formula & space group & case & functional & remark & result \\
\hline
zinc-blende BP & F$\bar{4}$3m & Co interstitial (Co$_{i}$), q = +1, 2 unpaired spins & HSE06 & from a small supercell, whose images affect the defect strongly & on-site force constant of Co (in any direction) 13.8 eV/Å² \\
clean (100) surface of TiN & - & reaction Ti(OiPr)4 → Ti(OiPr)3* + OiPr* (dissociative adsorption), periodic surface cell, 1.16 nm² & r2SCAN+rVV10 & - & zero-point correction to the adsorption energy before reaction 0.01 eV \\
a-InZnO (In:Zn = 1:3) & - & O atom (bonded to 1 In and 3 Zn at 2.01 to 2.18 Å), defect-free, melt-quenched sample 5 & LAK on r2SCAN geometries & such values missed their lab check; a learned potential made the glass & quadrupole coupling C_Q of ¹⁷O -2.77 MHz \\
W$_{2}$C & P$\bar{3}$1m & Cr diffusing interstitially & optB86b-vdW on r2SCAN geometries & not checked against measurements & migration barrier (within the (001) plane) 1.12 eV; migration barrier (in all three dimensions) 1.76 eV; solution energy at the highest saddle (against bulk Cr) 5.02 eV \\
sublimation Ga2(CH2SiMe3)4(OiPr)2(s) → Ga2(CH2SiMe3)4(OiPr)2(g) (CH2SiMe3 has SMILES C[Si](C)(C)[CH2-]) & - & molecular solid, P$\bar{1}$, 2 f.u. per primitive cell, assumed isostructural with the indium analogue & PBE0-D4//rev-vdW-DF2 & the same calculation in rev-vdW-DF2 missed its lab check on differences between like compounds & static sublimation energy (no vibrations) 141.0 kJ/mol; sublimation enthalpy at 298 K (estimated as the static energy minus 2RT) 136.0 kJ/mol; D4 dispersion part of the static sublimation energy 167.0 kJ/mol \\
Rh(acac)3* → Rh(acac)2* + acac* on C$_{2}$H$_{5}$-modified Rh(111) (C$_{2}$H$_{5}$ coverage 3.2 nm⁻²) & - & 1.57 nm² cell, acac: acetylacetonate & rev-vdW-DF2 & DFT didn't follow the whole path & Rh-O distance in the transition state (breaking bond) 2.22 Å; magnitude of the transition state's imaginary frequency (rigid slab) 192 cm-1; net Bader charge on the adsorbate in the transition state -0.99 e; zero-point correction to the forward barrier -0.08 eV \\
Si(111), with one Br on each top Si atom & - & etch step (*Si)3SiBr + NH3(g) → (*Si)3Si(NH2) + HBr(g) (NH3 replacing Br), 1.15 nm² cell & rev-vdW-DF2//r2SCAN+rVV10 & r2SCAN+rVV10 missed its lab check on barriers & activation barrier (from the adsorbed state) 1.40 eV; transition-state energy (relative to the separated reactants) 1.25 eV; reverse barrier (from the adsorbed products) 1.16 eV; overall barrier (largest rise from any state to a later one, desorption included) 1.40 eV \\
wurtzite AlN & P6$_{3}$mc & Li-Zn pair (Li$_{Al}$–Zn$_{Al}$), charge 0, spin 3/2, about Cs symmetry, nucleus: Al with 4 N at 1.86 to 1.89 Å, 3.82 Å from the atom with the most spin, mean of 2 alike & PBEsol on HSE06 geometries & - & quadrupole coupling eQVzz/h of ²⁷Al 2.24 MHz; net spin on the atom (in its Voronoi cell) 0.004 electrons \\
α-Al$_{2}$O$_{3}$(0001) after hydroxylation, with 5.1 OH/nm² in terminal and 5.1 OH/nm² in bridging positions & - & Si atom (in C4H13N2Si; bonded to H and 2 N, and to O of the surface) of the adsorbed product of the step O-H* + SiH(NMe2)3 → O-SiH(NMe2)2* + HNMe2, at a coverage of 0.73/nm² & HSE06 ΔSCF on r2SCAN+rVV10 geometries & its lab check passed, but had no case like this; the product may have lower forms & core-level Si 2p3/2 binding energy (from the vacuum level of the adsorbate-free surface, calibrated to one measured line) 106.63 eV \\
zinc-blende GaAs & - & Ta interstitial (Ta$_{i}$), charge +1, spin 1, about C3v symmetry, nucleus: Ga with 4 As at 2.44 to 2.48 Å, 4.75 Å from the atom with the most spin, mean of 3 alike & PBEsol on HSE06 geometries & - & net spin on the atom (in its Voronoi cell) 0.008 electrons \\
the reaction (Cp)* → cyclo[CCHCHCHCH]* + H* on Si/Ti-terminated Ti5Si3(0001) & - & - & RPBE//rev-vdW-DF2 & not checked against measurements; the program warned about an electronic state & reaction energy (each species adsorbed separately) -0.69 eV \\
aqueous conversion of [MoO(HPO4)(H2O)4] (distorted octahedral, singlet, ligand bound by 1 phosphoryl O, protonated at phosphoryl O) to [Mo(H2PO4)(OH)3(H2O)2] (octahedral, triplet, ligand bound by 1 phosphoryl O, protonated at phosphoryl O ×2) & - & balanced by liquid water; ligand, in any protonation state: phosphate & LC-ωPBE-D3(BJ)/SMD//B3LYP-D4 with no outer waters & not checked against measurements & standard Gibbs energy change at 25 °C -24.1 kJ/mol \\
a-SiO$_{2}$ (4.1 OH/nm²) & - & C atom (in C3H7O2V; bonded to 3 H and C; one of 2 alike) of the adsorbed product of the step O-H* + O-VO(OiPr)2* → (O)2VO(OiPr)* + iPrOH (earlier: VO(OiPr)3 binds at O-H and loses OiPr as iPrOH), at a coverage of 0.69/nm² & PBEsol ΔSCF on r2SCAN+rVV10 geometries & not checked against measurements; one small patch, and a learned potential made the glass; the surface is metastable, as it has a lower form; the product may have lower forms & core-level C 1s binding-energy shift (relative to C bonded to 3 H and C in gaseous VO(OiPr)3) 0.10 eV \\
MoC & P$\bar{6}$m2 & Re diffusion via vacancies, occupying the Mo lattice site, associated with a missing Mo atom & r2SCAN & not checked against measurements; a structure wasn't relaxed in its final electronic state; activation energies built on it missed their lab check & migration barrier (along [001]) 3.32 eV; upper bound on the migration barrier (in all three dimensions) 4.05 eV; top of the highest hop in which the guest moves (above the lowest guest-vacancy pair) 3.32 eV \\
uncoated RuAl(110) substrate & - & ordered monolayer of the carboxylic acid C13H10O2 (R-COOH → RCOO* + ½ H2, R = biphenyl-4-yl) & optB88-vdW on rev-vdW-DF2 geometries & not checked against measurements; r2SCAN+rVV10's magnetism here may be an artefact; a small difference, which magnifies errors & reaction energy per added molecule (on going from 3.19 to 3.99 per nm², negative if favourable) -2.7 eV \\
diamond(100)-(2×1):H, one H on each dimer atom & - & etch step (*C)2(*CH)CH + H(g) → (*C)2CH2 + *CH• (H• breaking the C-C dimer bond), 1.01 nm^2 surface supercell & rev-vdW-DF2//r2SCAN+rVV10 & r2SCAN+rVV10 missed its lab check on barriers; semilocal DFT tends to lower or remove radicals' barriers & activation barrier (from the adsorbed state) 1.38 eV; transition-state energy (relative to the separated reactants) 1.28 eV; reverse barrier 1.99 eV; overall barrier (largest rise from any state to a later one) 1.38 eV \\